Simulation summary

| compound | space group | system | method | electron work function [eV] |
|---|---|---|---|---|
| Lu4Ni2PbGe4 | C2/m | (40-1) surface, no spin | r²SCAN | 4.21 |
| LiSnTe2(0 0 1) slab | C2/c, No. 15 | - | r²SCAN | 4.91 |
| Sc4CoRu3(2 1 3) slab | I4/mmm, No. 139 | - | r²SCAN | 3.53 |
| CuIn(1 0 0) slab | Pnma, No. 62 | - | RPBE | 3.93 |
| Zr4RuTe4(1 0 0) slab | I4/m, No. 87 | - | r²SCAN | 3.73 |
| Sc3Ag4Al4 | Immm | (114) surface | r²SCAN | 3.98 |
| Ca2Pd2Sb(0 1 0) slab | Fdd2, No. 43 | - | r²SCAN | 3.29 |
| Ba3Pt4As4(0 1 3) slab | Immm, No. 71 | - | r²SCAN | 2.66 |
| ZrMo2Al4(0 0 1) slab | I4/mmm, No. 139 | - | r²SCAN | 3.88 |
| ZrAsTe(0 1 0) slab | Immm, No. 71 | - | r²SCAN | 5.07 |
| CaAu(1 0 1) slab | Cmcm, No. 63 | - | r²SCAN | 2.98 |
| ScMg2(0 2 1) slab | Cmcm, No. 63 | - | r²SCAN | 3.43 |
| Pd5InAs(1 1 2) slab | P4/mmm, No. 123 | - | PBEsol | 4.83 |
| ZrAsS(1 1 0) slab | P4/nmm, No. 129 | - | r²SCAN+rVV10 | 4.00 |
| Zr2IrAl3 | R-3m | (21-31) surface | r²SCAN | 3.80 |
| LaPd3Pt2 | Cmmm | (010) surface | LDA | 3.35 |
| Na2Sc3Te6 | C2/m | (001) surface | r²SCAN | 3.37 |
| TmCu2Si2(1 0 3) slab | I4/mmm, No. 139 | - | r²SCAN | 4.31 |
| Sc2MgRh4Ge3(1 1 2) slab | P-4m2, No. 115 | - | r²SCAN | 4.23 |
| Nd3Ni2Sn7(1 5 1) slab | Cmmm, No. 65 | spin polarisation off | r²SCAN | 3.93 |
| YRh2Ge2(0 0 1) slab | I4/mmm, No. 139 | - | r²SCAN | 2.86 |
| HfNb2C3(1 0 -1) slab | C2/m, No. 12 | - | r²SCAN | 3.43 |
| epsilon-dititanium nitride(3 1 0) slab | - | - | r²SCAN | 4.07 |
| Zr3Zn(1 0 0) slab | I4/mmm, No. 139 | - | PBEsol | 3.70 |